two-atom system of uncharged P and Ir in free space, lowest state found, positive when the dipole vector (− to +) points toward Ir; scalar-relativistic r²SCAN; dipole moment at a separation of 0.6 Å: 0.52 D; dipole moment at a separation of 0.7 Å: 1.52 D; dipole moment at a separation of 0.8 Å: 1.71 D; dipole moment at a separation of 0.9 Å: 3.20 D; dipole moment at a separation of 1 Å: -1.38 D; dipole moment at a separation of 1.1 Å: -0.93 D
gaseous Ir(allyl)(CO)3; PBE0-D3(BJ); μ: 2.29 D; HOMO energy, E_HOMO: -6.65 eV; computed energy difference between the LUMO and the HOMO: 5.58 eV; vibrational zero-point energy: 253.3 kJ/mol; entropy at 298 K and standard pressure: 437 J/(mol K); harmonic wavenumber of the strongest infrared band: 2108 1/cm
gaseous ZnMe(NMe2); PBE0-D3(BJ); μ: 0.43 D; HOMO energy, E_HOMO: -5.56 eV; computed energy difference between the LUMO and the HOMO: 5.18 eV; vibrational zero-point energy: 305.9 kJ/mol; entropy at 298 K and standard pressure: 372 J/(mol K); harmonic wavenumber of the strongest infrared band: 2948 1/cm
two-atom system of uncharged N and K in free space, lowest state found, positive when the dipole vector (− to +) points toward K; scalar-relativistic r²SCAN; dipole moment at a separation of 0.1 Å: 2.61 D; dipole moment at a separation of 0.125 Å: 2.24 D; dipole moment at a separation of 0.15 Å: 1.88 D; dipole moment at a separation of 0.2 Å: 1.40 D; dipole moment at a separation of 0.25 Å: 1.12 D; dipole moment at a separation of 0.3 Å: 0.84 D
gaseous Al(CH3O)(CH3)2; PBE0-D3(BJ); molecular dipole moment: 0.93 D; HOMO eigenvalue: -7.53 eV; computed ε_LUMO − ε_HOMO: 7.10 eV; E_ZPE: 296.3 kJ/mol; entropy S°(T) at T = 298 K: 391 J/(mol K)
gaseous SiMe3(OMe); PBE0-D3(BJ); μ: 1.01 D; HOMO energy, E_HOMO: -7.61 eV; computed energy difference between the LUMO and the HOMO: 7.37 eV; vibrational zero-point energy: 401.6 kJ/mol; entropy at 298 K and standard pressure: 405 J/(mol K); harmonic wavenumber of the strongest infrared band: 860 1/cm
two-atom system of uncharged O and Re in free space, lowest state found, positive when the dipole vector (− to +) points toward Re; scalar-relativistic r²SCAN; dipole moment at a separation of 0.2 Å: -1.37 D; dipole moment at a separation of 0.25 Å: -1.99 D; dipole moment at a separation of 0.3 Å: -2.14 D; dipole moment at a separation of 0.35 Å: -0.25 D; dipole moment at a separation of 0.4 Å: 0.65 D; dipole moment at a separation of 0.45 Å: 0.90 D
gaseous N(OH), name: hydroxonitrogen; ωB97M-V without VV10//ωB97X-D3(BJ); dipole moment μ: 2.20 D
gaseous CoO, name: cobalt monoxide; ωB97M-V without VV10//ωB97X-D3(BJ); dipole moment μ: 5.15 D
gaseous ZnCl(O2CH); PBE0-D3(BJ); μ: 2.46 D; HOMO energy, E_HOMO: -8.79 eV; computed energy difference between the LUMO and the HOMO: 7.54 eV; vibrational zero-point energy: 65.5 kJ/mol; entropy at 298 K and standard pressure: 327 J/(mol K); harmonic wavenumber of the strongest infrared band: 1614 1/cm
two-atom system of uncharged Na and Au in free space, lowest state found, positive when the dipole vector (− to +) points toward Au; scalar-relativistic r²SCAN; dipole moment at a separation of 1.2 Å: -0.01 D; dipole moment at a separation of 1.3 Å: -2.12 D; dipole moment at a separation of 1.4 Å: -4.19 D; dipole moment at a separation of 1.5 Å: -4.69 D; dipole moment at a separation of 1.6 Å: -4.97 D; dipole moment at a separation of 1.8 Å: -5.31 D
gaseous CoCp(CO)(CNMe), CNMe: methyl isocyanide; PBE0-D3(BJ); μ: 3.94 D; HOMO energy, E_HOMO: -5.22 eV; computed energy difference between the LUMO and the HOMO: 4.86 eV; vibrational zero-point energy: 370.8 kJ/mol; entropy at 298 K and standard pressure: 460 J/(mol K); harmonic wavenumber of the strongest infrared band: 2263 1/cm
an isolated pair of neutral Al and Sr atoms, lowest electronic state found, positive if the Sr end is positive; scalar-relativistic r²SCAN; dipole moment at a separation of 0.2 Å: -0.95 D; dipole moment at a separation of 0.25 Å: 2.02 D; dipole moment at a separation of 0.3 Å: 1.18 D; dipole moment at a separation of 0.35 Å: 1.54 D; dipole moment at a separation of 0.4 Å: 2.73 D; dipole moment at a separation of 0.45 Å: 2.89 D
gaseous InMe2(O2CH), name: (formato)dimethylindium; ωB97M-V without VV10//ωB97X-D3(BJ); dipole moment μ: 1.38 D
two-atom system of uncharged Ne and Si in free space, lowest state found, positive when the dipole vector (− to +) points toward Si; scalar-relativistic r²SCAN; dipole moment at a separation of 1.4 Å: -3.46 D; dipole moment at a separation of 1.5 Å: -3.15 D; dipole moment at a separation of 1.6 Å: -2.82 D; dipole moment at a separation of 1.8 Å: -2.15 D; dipole moment at a separation of 2 Å: -1.55 D; dipole moment at a separation of 2.2 Å: -1.06 D
two-atom system of uncharged C and Tc in free space, lowest state found, positive when the dipole vector (− to +) points toward Tc; scalar-relativistic r²SCAN; dipole moment at a separation of 1 Å: 2.45 D; dipole moment at a separation of 1.1 Å: 2.63 D; dipole moment at a separation of 1.2 Å: 2.79 D; dipole moment at a separation of 1.3 Å: 1.05 D; dipole moment at a separation of 1.4 Å: 1.63 D
gaseous [Ca(NMe2)2]2; PBE0-D3(BJ); μ: 8.46 D; HOMO energy, E_HOMO: -4.19 eV; computed energy difference between the LUMO and the HOMO: 2.78 eV; vibrational zero-point energy: 843.5 kJ/mol; entropy at 298 K and standard pressure: 669 J/(mol K); harmonic wavenumber of the strongest infrared band: 2927 1/cm
gaseous In(NMe2), name: (dimethylamido)indium; ωB97M-V without VV10//ωB97X-D3(BJ); dipole moment μ: 0.34 D
gaseous RuH2(PF3)2, name: dihydridobis(trifluorophosphine)ruthenium; ωB97M-V without VV10//ωB97X-D3(BJ); dipole moment μ: 2.25 D
gaseous PH2(SiH3), name: (silyl)phosphine; ωB97M-V without VV10//ωB97X-D3(BJ); dipole moment μ: 0.56 D
gaseous [CdF2]2; PBE0-D3(BJ); μ: 0.01 D; HOMO energy, E_HOMO: -9.86 eV; computed energy difference between the LUMO and the HOMO: 6.91 eV; vibrational zero-point energy: 19.2 kJ/mol; entropy at 298 K and standard pressure: 396 J/(mol K); harmonic wavenumber of the strongest infrared band: 577 1/cm
gaseous TaCl5(NCMe), name: (acetonitrile)pentachlorotantalum; ωB97M-V without VV10//ωB97X-D3(BJ); dipole moment μ: 7.86 D
gaseous NiCl2(NMe3); PBE0-D3(BJ); μ: 5.99 D; HOMO energy, E_HOMO: -7.66 eV; computed energy difference between the LUMO and the HOMO: 4.55 eV; vibrational zero-point energy: 330.8 kJ/mol; entropy at 298 K and standard pressure: 433 J/(mol K); harmonic wavenumber of the strongest infrared band: 3031 1/cm
gaseous CuI2, name: copper diiodide; ωB97M-V without VV10//ωB97X-D3(BJ); dipole moment μ: 0.00 D
two-atom system of uncharged K and Sc in free space, lowest state found, positive when the dipole vector (− to +) points toward Sc; scalar-relativistic r²SCAN; dipole moment at a separation of 1.8 Å: -2.61 D; dipole moment at a separation of 2 Å: -3.45 D; dipole moment at a separation of 2.2 Å: -4.28 D; dipole moment at a separation of 2.4 Å: -4.84 D; dipole moment at a separation of 2.6 Å: -5.24 D; dipole moment at a separation of 2.8 Å: -5.56 D
gaseous NbCl5(PH3); PBE0-D3(BJ); μ: 3.62 D; HOMO energy, E_HOMO: -8.54 eV; computed energy difference between the LUMO and the HOMO: 4.64 eV; vibrational zero-point energy: 89.0 kJ/mol; entropy at 298 K and standard pressure: 454 J/(mol K); harmonic wavenumber of the strongest infrared band: 381 1/cm
two-atom system of uncharged Ag and Cd in free space, lowest state found, positive when the dipole vector (− to +) points toward Cd; scalar-relativistic r²SCAN; dipole moment at a separation of 0.8 Å: 0.31 D; dipole moment at a separation of 0.9 Å: -0.56 D; dipole moment at a separation of 1 Å: -1.08 D; dipole moment at a separation of 1.1 Å: -0.38 D; dipole moment at a separation of 1.2 Å: -0.40 D; dipole moment at a separation of 1.3 Å: -0.16 D
gaseous PdH, name: palladium monohydride; ωB97M-V without VV10//ωB97X-D3(BJ); dipole moment μ: 2.39 D
gaseous GeF4(C2H4); PBE0-D3(BJ); μ: 0.98 D; HOMO energy, E_HOMO: -8.32 eV; computed energy difference between the LUMO and the HOMO: 6.50 eV; vibrational zero-point energy: 163.0 kJ/mol; entropy at 298 K and standard pressure: 422 J/(mol K); harmonic wavenumber of the strongest infrared band: 792 1/cm
gaseous PH2(CF3); PBE0-D3(BJ); μ: 1.83 D; HOMO energy, E_HOMO: -8.53 eV; computed energy difference between the LUMO and the HOMO: 8.02 eV; vibrational zero-point energy: 84.2 kJ/mol; entropy at 298 K and standard pressure: 312 J/(mol K); harmonic wavenumber of the strongest infrared band: 1168 1/cm
gaseous TaCl(OH), name: chloro(hydroxo)tantalum; ωB97M-V without VV10//ωB97X-D3(BJ) (remark: a ground state's spin is unsure); dipole moment μ: 3.10 D
two-atom system of uncharged Ca and Te in free space, lowest state found, positive when the dipole vector (− to +) points toward Te; scalar-relativistic r²SCAN; dipole moment at a separation of 0.25 Å: 1.00 D; dipole moment at a separation of 0.3 Å: 2.54 D; dipole moment at a separation of 0.35 Å: 1.34 D; dipole moment at a separation of 0.4 Å: -3.65 D; dipole moment at a separation of 0.45 Å: -4.14 D; dipole moment at a separation of 0.5 Å: -5.12 D